DFT results

Task: estimate the r2SCAN with HSE06 band edges result for an O-for-P substitution in NaPZn (P4/nmm, no. 129) (Δμ at the growth limit of lowest defect ΔHf) (remark: further charges may be stable).
Answer: formation energy with Fermi level in mid gap 2.21 eV

Q: What does DFT-HSE06 give for O₇P₂Sr₂(001) surface (Pnma, no. 62) (SrO₂-terminated, with P beneath, from the bulk band edges)?
A: The electron affinity is 0.07 eV.

Q: What does r2SCAN+rVV10 give for Ca₂S₅Sb₂(10-1) surface (P2₁/c, no. 14) (Sb₂S-terminated, with S beneath, from the bulk band edges)?
A: The electron affinity is 3.78 eV.

Task: estimate the DFT-r2SCAN result for N interstitial migration in zinc-blende AsB (singly negative) (remark: this method missed its lab check).
Answer: migration barrier (in all three dimensions) 1.44 eV

Task: estimate the DD-RSH-CAM result for a Cu-on-Nb antisite in AgCu₂NbSe₄ (P-42m, no. 111).
Answer: transition level above valence band (-2/-3) 2.36 eV and transition level below conduction band (-2/-3) 0.11 eV

Task: estimate the r2SCAN with HSE06 band edges result for a Bi-on-W antisite in Aurivillius-phase Bi₂O₉W₂ (Pbcn, no. 60).
Answer: unpaired electrons (charge +2) 1, unpaired electrons (charge +1) 0.00, unpaired electrons (charge 0) 1 and unpaired electrons (charge -1) 0.00

Task: estimate the DFT-r2SCAN result for a single In ↔ S site swap in InS (Pnnm, no. 58) (charge: 0) (remark: ends as another defect, in which an exchanged atom lies far from the site that it was given).
Answer: energy to exchange two nearby atoms 3.16 eV

Task: estimate the DFT-r2SCAN result for CaLu₂O₄(100) surface (Pnma, no. 62) (Ca-terminated, with O beneath).
Answer: surface energy 1.22 J/m2